Computed values

monoclinic Sc2Zr3N4 [No. 12]
functional: DFT-r2SCAN
E_form: -1.83 eV per atom

Cu4Au3Al [Immm]
functional: DFT-r2SCAN
E_form: -0.14 eV per atom

cubic Ba3Bi5O12 [No. 230]
functional: DFT-r2SCAN
E_form: -1.70 eV per atom

monoclinic Mg2Cd2Te3Se [No. 5]
functional: r²SCAN+rVV10
E_form: -0.84 eV per atom

Li3BO3 [P21/c]
functional: r²SCAN+rVV10
E_form: -2.45 eV per atom

C15 KBi2
functional: r²SCAN+rVV10
E_form: -0.36 eV per atom

PaCF [R-3m]
functional: DFT-r2SCAN
E_form: -2.02 eV per atom

orthorhombic InGaN2 [No. 26]
functional: DFT-HSE06
E_form: -0.21 eV per atom